Simulation summary

Q: What does r²SCAN+rVV10 give for I-42d AgGaS2 (103) with a Fm-3m K2Te (111) overlayer?
A: The work of separation W_sep is 0.481 J m-2, the shortest interfacial contact distance is 2.59 Å and the dipole-induced potential shift at the interface is -2.57 eV.

Task: estimate the r²SCAN+rVV10 result for Fd-3m NdPt2(110) on P42/mnm ZnF2(100) (remark: this method failed a lab check: work of separation).
Answer: work of separation W_sep 2.14 J m-2

Q: What does r²SCAN+rVV10 give for Pmc21 AlGaN2 (110) [wurtzite (10-10)] with a P63mc ZnO (10-10) overlayer, fit 2?
A: The work of separation W_sep is 3.87 J m-2, the shortest interfacial contact distance is 1.82 Å and the dipole-induced potential shift at the interface is -0.0773 eV.

Task: estimate the r²SCAN+rVV10 result for P63mc AlN (10-10) with an I41/amd MoB (001) overlayer (remark: this method failed a lab check: work of separation).
Answer: work of separation W_sep 2.21 J m-2

Task: estimate the r²SCAN+rVV10 result for P42/mnm SnO2 (110) with a Cmcm CaSO4 (100) overlayer.
Answer: work of separation W_sep 0.564 J m-2, shortest interfacial contact distance 2.26 Å and dipole-induced potential shift at the interface -0.682 eV

Q: What does r²SCAN+rVV10 give for Pnma SnSe (100) with a Pnnm CaCl2 (010) overlayer, fit 2?
A: The work of separation W_sep is 0.169 J m-2, the shortest interfacial contact distance is 3.20 Å and the dipole-induced potential shift at the interface is 0.544 eV.

Q: What does r²SCAN+rVV10 give for P42/mnm TiO2 (110) with a P42/mnm RuO2 (110) overlayer (remark: this method failed a lab check: work of separation)?
A: The work of separation W_sep is 2.42 J m-2.

Q: What does r²SCAN+rVV10 give for P21/c MoO2 (10-1) with a Fm-3m Ca (110) overlayer, fit 2?
A: The work of separation W_sep is 2.70 J m-2, the shortest interfacial contact distance is 2.19 Å and the work function of the film minus that of the substrate is -1.89 eV.

Task: estimate the r²SCAN+rVV10 result for the MoN-terminated MoN (11−20)/Ni (111) interface.
Answer: work of separation W_sep 3.61 J m-2, adhesion energy W_ad (capped at twice the metal's surface energy) 3.61 J m-2, Young's contact angle 62.6 degrees and interfacial separation 1.87 Å

Q: What does r²SCAN+rVV10 give for R-3m CdCN2 (01-12) with a Fm-3m LiH (100) overlayer?
A: The work of separation W_sep is 0.552 J m-2, the shortest interfacial contact distance is 2.00 Å and the dipole-induced potential shift at the interface is -0.816 eV.

Q: What does r²SCAN+rVV10 give for Fm-3m MgO (100) with a Pm-3m YPd3 (100) overlayer (remark: this method failed a lab check: work of separation)?
A: The work of separation W_sep is 1.32 J m-2.

Task: estimate the r²SCAN+rVV10 result for Fm-3m ZrN(100) on P63/mmc Re(10-10), fit 2.
Answer: work of separation W_sep 3.17 J m-2, shortest interfacial contact distance 2.17 Å and work function of the film minus that of the substrate -2.68 eV

Task: estimate the r²SCAN+rVV10 result for P-3m1 La2O3 (0001) with a P63/mmc BN (0001) overlayer.
Answer: work of separation W_sep 0.511 J m-2, shortest interfacial contact distance 1.52 Å and dipole-induced potential shift at the interface 0.725 eV

Q: What does r²SCAN+rVV10 give for Fm-3m LiBr (100) with a P63/mmc Ti (10-11) overlayer (remark: this method failed a lab check: work of separation)?
A: The work of separation W_sep is 0.689 J m-2.

Q: What does r²SCAN+rVV10 give for Cmcm Hf3AlN (010) with a P63/mmc NbSe2 (0001) overlayer?
A: The work of separation W_sep is 3.24 J m-2, the shortest interfacial contact distance is 2.54 Å and the work function of the film minus that of the substrate is 1.39 eV.

Task: estimate the r²SCAN+rVV10 result for the MoC (10−11)/Mo (110) interface.
Answer: work of separation W_sep 4.62 J m-2, adhesion energy W_ad (capped at twice the metal's surface energy) 4.62 J m-2, Young's contact angle 68.2 degrees and interfacial separation 2.12 Å

Task: estimate the r²SCAN+rVV10 result for Pmmn Cu3Al(100) on Pmc21 AlGaN2(010) [wurtzite (10-10)], fit 3 (remark: this method failed a lab check: work of separation).
Answer: work of separation W_sep 2.30 J m-2

Q: What does r²SCAN+rVV10 give for P42/mnm TiO2(110) on F-43m ZnTe(110)?
A: The work of separation W_sep is 0.199 J m-2, the shortest interfacial contact distance is 2.15 Å and the dipole-induced potential shift at the interface is -0.300 eV.

Task: estimate the r²SCAN+rVV10 result for Fm-3m KCl (100) with a Fm-3m InTe (100) overlayer, fit 2 (remark: this method failed a lab check: work of separation).
Answer: work of separation W_sep 0.222 J m-2

Task: estimate the r²SCAN+rVV10 result for the TiN (110)/Re (0001) interface.
Answer: work of separation W_sep 4.03 J m-2, adhesion energy W_ad (capped at twice the metal's surface energy) 4.03 J m-2, Young's contact angle 75.2 degrees and interfacial separation 2.03 Å

Task: estimate the r²SCAN+rVV10 result for R-3c LaAlO3 (10-14) with a F-43m ScNiBi (110) overlayer.
Answer: work of separation W_sep 1.61 J m-2, shortest interfacial contact distance 2.04 Å and dipole-induced potential shift at the interface 1.06 eV

Q: What does r²SCAN+rVV10 give for P-3m1 MgI2(0001) on R-3 ZnGeO3(0001)?
A: The work of separation W_sep is 0.329 J m-2, the shortest interfacial contact distance is 3.07 Å and the dipole-induced potential shift at the interface is -0.540 eV.

Task: estimate the r²SCAN+rVV10 result for Pnma Ni3B (011) with a Pm-3m Sr3SnO (100) overlayer.
Answer: work of separation W_sep 2.33 J m-2, shortest interfacial contact distance 2.51 Å and work function of the film minus that of the substrate -1.61 eV

Task: estimate the r²SCAN+rVV10 result for Fm-3m NaCl(100) on Pmc21 InGaN2(010) [wurtzite (10-10)].
Answer: work of separation W_sep 0.527 J m-2, shortest interfacial contact distance 2.46 Å and dipole-induced potential shift at the interface -0.766 eV